PBEsol run on BaSr2TeSeS [P1], 2 + 2 superlattice finished: E_f = -1.96 eV/atom
r2SCAN+rVV10 run on MnPtSe2S2 [P21/m], 2 + 2 superlattice finished: spectral reflectance at 589 nm = 43.60 %, index of refraction n for 589 nm light = 3.633, imaginary refractive index (589 nm) = 2.074, index of refraction n for 193 nm light = 1.676, imaginary refractive index (193 nm) = 1.188
OFR2 run on Na2NiCuAs2 [P-6m2] finished: V/N = 19.4 A^3/atom
r2SCAN+D3(BJ) run on WNbSe2S2 [P-6m2], 2 + 2 superlattice finished: D(E) averaged from about 0.4 eV below to about 0.4 eV above E_F = 0.452 states/eV per atom
HSE06 run on CrHfCN [I-4m2], 1 + 1 superlattice finished: D(E) averaged from about 0.4 eV below to about 0.4 eV above E_F = 0.124 states/eV per atom, spin polarisation near the Fermi level = 14.06 %, maximum local spin moment = 2.524 μB
WC run on Na2ZnFeF6 [C2/m], 1 + 1 superlattice finished: maximum local spin moment = 3.640 μB
r2SCAN+SOC run on Sc4CuAuZnAl [P3m1], 3 + 3 superlattice finished: D(E) averaged from about 0.4 eV below to about 0.4 eV above E_F = 0.709 states/eV per atom
r2SCAN run on BaGa3Al [I4mm] finished: V/N = 22.7 A^3/atom